DFT results

formula; space group; functional; modulus of elasticity in shear [GPa]; Young's modulus [GPa]; lateral contraction ratio ν; density [g/cm^3]; B [GPa]; elastic anisotropy index Aᵁ
Ni2 Se1 Y2; R-3m; r2SCAN; 36.3; 96.3; 0.33; 6.13; 91.6; 0.37
lanthanum titanium trioxide; R-3c; r2SCAN+U; 69.3; 184; 0.33; 6.23; 177; 0.45
La1 Mo1 O5; P2_1/c; r2SCAN; 18.5; 49.0; 0.33; 4.56; 39.3; 3.2
Sb1 Se1; Imm2; r2SCAN+rVV10; 12.8; 33.1; 0.30; 5.67; 23.5; 13
Mg1 Pt1 Sm1; P-62m; r2SCAN; 23.0; 63.3; 0.38; 9.32; 86.7; 0.20
Ag1 Ru1 Y4; F-43m; r2SCAN; 18.6; 50.6; 0.36; 6.09; 59.5; 0.04
MgRh6Ir; Fm-3m; r2SCAN; 143; 363; 0.26; 12.5; 256; 0.48
Mg6 Pd1; Cmcm; r2SCAN; 27.0; 68.9; 0.27; 2.89; 51.0; 0.43
Rb3AsSe16; Fd-3; r2SCAN+rVV10; 8.1; 21.5; 0.32; 4.58; 19.9; 0.53
Cu2 O5 Y2; Pna2_1; r2SCAN; 53.2; 140; 0.32; 5.42; 130; 0.36
Pd1 Zn3 Zr4; P4/mmm; r2SCAN; 39.3; 106; 0.35; 7.54; 121; 1.4
As1 C2 In1 Sc4; P-6m2; r2SCAN; 61.6; 153; 0.24; 4.68; 99.5; 0.12
P2 Te4 Zr5; R-3m; r2SCAN+rVV10; 36.6; 91.7; 0.25; 6.60; 59.7; 0.58
Au1 Ni1 Si2 Y1; I-4m2; r2SCAN; 63.5; 165; 0.30; 8.06; 137; 0.20
BaYAgTe3; Cmcm; r2SCAN+rVV10; 20.7; 53.2; 0.28; 6.19; 40.3; 1.0
Au2 Bi1 La1; Fm-3m; r2SCAN+rVV10; 16.5; 46.5; 0.41; 12.6; 86.6; 3.2